When a single Ru adatom on two layers of pseudomorphic Rh on Cu(111) is calculated with transition-state theory on RPBE (remark: not checked against measurements; the adatom is metastable, as it's lower once it enters or rearranges the surface; the adatom is partly embedded, or the surface buckles under it; probably depends on the cell's size; functionals disagree on its spin; the added element's arrangement is assumed; the prefactor is assumed, and may be tenfold off), the rate constant k_hop(25 °C) per path, second easiest direction is 7.9e+10 s⁻¹ and the rate constant k_hop(100 °C) per path, second easiest direction is 2.4e+11 s⁻¹.